Calculated properties

Crystal, System, Method, Remark, ΔE_rxn (electronic) [eV], "Reaction free energy ΔG(T = 200 °C, pi = 1 bar for each gas) [eV]", "Reaction free energy ΔG(T = 300 °C, pi = 1 bar for each gas) [eV]", "Reaction free energy ΔG(T = 400 °C, pi = 1 bar for each gas) [eV]"
the reaction MoO2Br2(g) + 3/2 HCHO(g) → Mo(s) + 3/2 CO2(g) + 2 HBr(g) + 1/2 H2O(g), -, r2SCAN+rVV10//rev-vdW-DF2, "this method missed its lab check, putting depositions too far uphill", 0.03, -0.81, -0.97, -1.13
reaction IrCp(CO)2(g) + 1/2 chd(g) → Ir(s) + 1/2 C6H6(g) + CpH(g) + 2 CO(g), "chd: 1,3-cyclohexadiene", RPBE//rev-vdW-DF2, "this method missed its lab check, putting depositions too far uphill", 1.11, -0.39, -0.67, -0.94
reaction Ru(tmm)(CO)3(g) + 4 HCOOH(g) → Ru(s) + 11 CO(g) + 7 H2(g), tmm: trimethylenemethane, rev-vdW-DF2, "this method missed its lab check, putting depositions too far uphill", 12.13, 1.56, -0.23, -2.04
reaction Rh(cod)Cp(g) + 69/4 O2(g) → Rh(s) + 13 CO2(g) + 17/2 H2O(g), "cod: 1,5-cyclooctadiene", r2SCAN+rVV10//rev-vdW-DF2, "this method missed its lab check, putting depositions too far uphill", -71.09, -72.77, -73.21, -73.66